{"formula": "Mo (110), bare", "case": "tetrakis(dimethylamido)hafnium adsorbed on a full inhibitor layer of butanethiol (bound by BuSH → C4H9S* + ½ H2; 5.9 per nm²), less one molecule per cell,, surface cell area 1.54 nm²", "xc": "r²SCAN+rVV10", "shortest distance from the molecule's Hf to an inhibitor's H [Å]": 3.19, "height of the precursor's Hf above the undisturbed layer's top heavy atom [Å]": 3.4, "net Bader charge of the adsorbed molecule [e]": 0.02}
{"formula": "anatase (TiO2)", "case": "Se incorporated on the O sublattice", "xc": "r²SCAN with HSE06 band edges", "remark": "a further charge may be stable", "highest stable charge [e]": 6, "lowest stable charge [e]": 0.00}
{"formula": "reaction AsO2(OH)(g) + e⁻ → AsO2⁺(g) + OH(g) + 2e⁻", "xc": "ωB97M-V//ωB97X-D3(BJ)", "remark": "not checked against measurements", "thermochemical threshold energy at 0 K [eV]": 13.62}
{"formula": "gaseous AlCpMe2", "case": "name: (cyclopentadienyl)dimethylaluminium", "xc": "PBE0-D3(BJ)//ωB97X-D3(BJ)", "remark": "not checked against measurements", "vertical ionization energy [eV]": 7.91, "adiabatic ionization energy [eV]": 7.77}
{"formula": "zinc-blende Ge0.5Si0.5", "case": "Sr incorporated on the Si sublattice", "xc": "HSE", "remark": "not converged with the cell's size; a charge may not be stable", "transition level above valence band (0/-1) [eV]": 0.63, "transition level below conduction band (0/-1) [eV]": 0.46}
{"formula": "gas-phase ion-pair formation e⁻ + ReO(NMe2) → Re(NMe2)⁺ + O⁻ + e⁻", "xc": "ωB97M-V//ωB97X-D3(BJ)", "remark": "not checked against measurements; a ground state's spin is unsure", "thermochemical threshold energy at 0 K [eV]": 12.23}
{"formula": "reaction P2* → 2 P* on Ru/Si-terminated CsCl-type RuSi(110)", "xc": "harmonic transition-state theory on rev-vdW-DF2", "remark": "this method missed its lab check on barriers", "log10 of the forward rate constant in s⁻¹ (200 °C)": 8.0, "log10 of the forward rate constant in s⁻¹ (300 °C)": 8.8, "log10 of the forward rate constant in s⁻¹ (400 °C)": 9.4, "log10 of the backward rate constant in s⁻¹ (300 °C, per site at unit coverages)": 9.4}
{"formula": "Y5Pt3", "sg": "P63/mcm", "case": "after r2SCAN structural relaxation", "xc": "HSE06 + Boltzmann transport with a constant mean free path", "remark": "the same calculation in r2SCAN missed its lab check; the mean Hall coefficient's sign depends on the scattering that is assumed; so anisotropic that a polycrystal's value can lie far from the mean", "ordinary weak-field Hall coefficient at 295 K (negative if electron-like) (field along a) [×10⁻¹⁰ m³/C]": 0.066, "ordinary weak-field Hall coefficient at 295 K (negative if electron-like) (field along c) [×10⁻¹⁰ m³/C]": 4.88, "ordinary weak-field Hall coefficient at 295 K (negative if electron-like) (averaged over directions) [×10⁻¹⁰ m³/C]": 1.67}
{"formula": "α-quartz SiO2", "case": "Cu interstitial defect, charge +1, atom: O with 2 Si at 1.66 to 1.67 Å and 1 Cu at 1.91 Å, 1.9 Å from the defect", "xc": "HSE06 ΔSCF on r²SCAN geometries", "remark": "such values missed their lab check", "core-level O 1s binding-energy shift (relative to the perfect crystal) [eV]": 1.82}
{"formula": "H interstitial in amorphous In2O3", "xc": "HISS", "remark": "a learned potential made the glass; not checked against measurements", "standard deviation over sites of the transition level (+1/-1, counting only the hydride at -1) [eV]": 0.20}
{"formula": "gas-phase dissociative electron attachment e⁻ + AsH2(OEt) → AsH2⁻ + OEt", "xc": "ωB97M-V//ωB97X-D3(BJ)", "remark": "not checked against measurements; a structure keeps a stray imaginary mode", "thermochemical threshold energy at 0 K [eV]": 1.58}
{"formula": "Ni-for-Mo substitution in a freestanding 2H-phase MoS2 monolayer", "xc": "HSE", "remark": "such sites, shapes and spins missed their lab check", "distance from the Ni atom to its nearest neighbour, S (charge +1) [Å]": 2.20, "Bader charge of the Ni atom (charge +1) [e]": 0.53, "distance from the Ni atom to its nearest neighbour, S (charge 0) [Å]": 2.21, "Bader charge of the Ni atom (charge 0) [e]": 0.55, "net spin moment (charge -1) [μB]": 5, "distance from the Ni atom to its nearest neighbour, S (charge -1) [Å]": 2.40}
{"formula": "H at an interstitial site in amorphous In-Ga-Zn oxide (In:Ga:Zn = 2:3:1 at. ratio)", "case": "averaged over samples", "xc": "r²SCAN + transition-state theory", "remark": "a learned potential made the glass; the activation energy is too high, to judge by measurements", "log10 of the defect's diffusivity in cm²/s (at 100 °C, Fermi level at the conduction band minimum, with trapping at charge -1)": -19.4, "log10 of the defect's diffusivity in cm²/s (at 200 °C, Fermi level at the conduction band minimum, with trapping at charge -1)": -15.6, "log10 of the defect's diffusivity in cm²/s (at 300 °C, Fermi level at the conduction band minimum, with trapping at charge -1)": -13.2, "log10 of the defect's diffusivity in cm²/s (at 400 °C, Fermi level at the conduction band minimum, with trapping at charge -1)": -11.5}
{"formula": "gaseous RuEt(CO)2⁻", "case": "anion of: dicarbonyl(ethyl)ruthenium", "xc": "ωB97M-V//ωB97X-D3(BJ)", "ground-state spin multiplicity": 1}
{"formula": "atomic O adsorbed on Ge(100)-(2×1), with one H on each dimer atom", "case": "adsorbate loading of 0.78 per nm²", "xc": "RPBE-D3//r²SCAN+rVV10", "remark": "not checked against measurements; at best metastable, as a reacted form is lower in r2SCAN+rVV10; a bond of the surface opens", "adsorption energy (negative if bound) [eV]": -5.10, "adsorption energy (against half a free O2 molecule) [eV]": -2.21}
{"formula": "Al–Cl scission in adsorbed Al(N(CH3)2)3Cl yielding surface-bound Al(N(CH3)2)3 and Cl fragments on Al/Ni-terminated NiAl(110)", "xc": "harmonic transition-state theory on RPBE//rev-vdW-DF2", "log10 of the forward rate constant in s⁻¹ (200 °C)": 10.0, "log10 of the forward rate constant in s⁻¹ (300 °C)": 10.7, "log10 of the forward rate constant in s⁻¹ (400 °C)": 11.2, "log10 of the backward rate constant in s⁻¹ (300 °C, per site at unit coverages)": 5.7}
{"formula": "gas-phase reaction ScCl3(SMe2) → ScCl3 + Me2S", "xc": "a collision-limit estimate on r²SCAN-D4//PBE0-D3(BJ)", "remark": "not checked against measurements", "log10 of an upper bound on the high-pressure rate constant in s⁻¹ (200 °C)": 3.5, "log10 of an upper bound on the high-pressure rate constant in s⁻¹ (300 °C)": 6.0, "log10 of an upper bound on the high-pressure rate constant in s⁻¹ (400 °C)": 7.7}
{"formula": "the reaction Co(CH2CHCH2)(CO)* → Co(CH2CHCH2)* + CO* on Co(0001)", "xc": "rev-vdW-DF2", "Co-C distance in the transition state (breaking bond) [Å]": 2.34, "magnitude of the transition state's imaginary frequency (rigid slab) [cm-1]": 63, "net Bader charge on the adsorbate in the transition state [e]": -0.65, "zero-point correction to the forward barrier [eV]": -0.01}
{"formula": "amorphous In-Ga-Zn-O (In:Ga:Zn = 3:1:2)", "case": "Zn atom (bonded to 4 O; 3.19 Å from the defect) at an O vacancy (charge +2; the missing O was bonded to 1 In and 2 Zn; nearest metals Zn at 2.2 Å, In at 2.6 Å, Zn at 2.9 Å, Zn at 3.2 Å and In at 3.2 Å)", "xc": "LAK on r²SCAN geometries", "remark": "such values missed their lab check; a learned potential made the glass", "quadrupole coupling C_Q of ⁶⁷Zn [MHz]": 29.6}
{"formula": "ZnInGaO4", "sg": "R3m", "case": "Bi incorporated on the In sublattice", "xc": "r²SCAN with HSE06 band edges", "remark": "a charge may not be stable", "zero phonon line (electron capture at charge +2) [eV]": 1.61, "relaxation energy (electron capture at charge +2) [eV]": 0.91, "mean phonon energy (electron capture at charge +2) [meV]": 61, "lower bound on the Huang Rhys factor (electron capture at charge +2)": 14.8, "classical barrier to nonradiative capture (electron capture at charge +2) [eV]": 0.14, "emission width at 300 K (electron capture at charge +2) [eV]": 0.61}
{"formula": "antipolar Pbca phase of HfO2 with 6.25% Si substitution on the cation sublattice", "case": "coherent with the (001) plane of the polar phase at +1% biaxial strain, in its own most stable orientation, one SQS supercell (Hf30Si2O64)", "xc": "HSE06 on r²SCAN+rVV10 geometries", "remark": "not checked against measurements; the polar phase is strongly distorted", "energy relative to the polar Pca21 film [meV per formula unit]": 43.9}
{"formula": "gas-phase reaction Hf(NMe2)(OMe)3 → Hf(NMe2)(OMe)2 + OMe", "xc": "a collision-limit estimate on CCSD(T)//PBE0-D3(BJ)", "remark": "not checked against measurements", "log10 of an upper bound on the high-pressure rate constant in s⁻¹ (200 °C)": -36.1, "log10 of an upper bound on the high-pressure rate constant in s⁻¹ (300 °C)": -26.5, "log10 of an upper bound on the high-pressure rate constant in s⁻¹ (400 °C)": -19.8}
{"formula": "SiBrCH3 adsorbed on Si-terminated C54-TiSi2(111)", "xc": "rev-vdW-DF2", "net Bader charge on the adsorbate [e]": -0.16, "work function change on adsorption (one adsorbate per 1.36 nm²) [eV]": 0.00, "highest harmonic wavenumber of the adsorbate [cm-1]": 3028}
{"formula": "CH3C(CH)(CH3)NH2* → CH3C(C)(CH3)NH2* + H* on Rh(111)", "xc": "harmonic transition-state theory on RPBE//rev-vdW-DF2", "log10 of the forward rate constant in s⁻¹ (200 °C)": 9.8, "log10 of the forward rate constant in s⁻¹ (300 °C)": 10.4, "log10 of the forward rate constant in s⁻¹ (400 °C)": 10.8, "log10 of the backward rate constant in s⁻¹ (300 °C, per site at unit coverages)": 7.6}